Simulation summary

We ran r2SCAN+rVV10 with HSE06 band edges on P212121 BaSiO3(001) on I4/mmm Bi2O2Se(112) and found that its VBO (BaSiO$_{3}$ relative to Bi$_{2}$O$_{2}$Se) is -2.21 eV and its CBO (BaSiO$_{3}$ relative to Bi$_{2}$O$_{2}$Se) is 3.30 eV.